## Mg3O6W (space group R3, No. 146)
r2SCAN meta-GGA results
average electron effective mass: 2.31 m₀

## Al2S2Se3 (space group Cm, No. 8), ε_[010] = +2%, uniaxial
HSE06 hybrid DFT results
average electron effective mass: 0.62 m₀

## InS2Sc (space group P6_3/mmc, No. 194)
DFT (PBEsol) results
remark: doubtful: the gap is so narrow that the bands may be inverted
average electron effective mass: 0.38 m₀

## Cl3CuLi2 (space group I4/mmm, No. 139)
r2SCAN meta-GGA results
average electron effective mass: 0.41 m₀

## HfVO4 (space group C2/m), +0.8% biaxial strain in the (001) plane
DFT (PBEsol) results
remark: doubtful: the gap is so narrow that the bands may be inverted
average electron effective mass: 2.46 m₀

## C18H16S2 (space group P2_1/c, No. 14), 4.5 GPa
HSE06+D3(BJ) results
remark: doubtful
average electron effective mass: 2.42 m₀

## PtS7Sn3Te (space group R3m, No. 160), ε_[0001] = +2%, uniaxial
vdW-DF-C09 results
remark: doubtful
average electron effective mass: 0.72 m₀

## Al8As3PSb4 (space group C2, No. 5), ε_[010] = -0.75%, uniaxial
DFT (PBEsol) results
remark: doubtful
average electron effective mass: 0.32 m₀

## C4Cl6 (space group C2/m, No. 12)
HSE06+D3(BJ) results
average electron effective mass: 1.58 m₀

## HfIrLiSi (space group F-43m, No. 216)
TPSS results
average electron effective mass: 0.49 m₀

## Cl4F2K2Se (space group I4/mmm, No. 139)
DFT (PBEsol) results
average electron effective mass: 0.73 m₀

## IIn2LiS3 (space group Cm, No. 8), with the lattice vectors of LiIn2Se3I
r2SCAN meta-GGA results
average electron effective mass: 0.31 m₀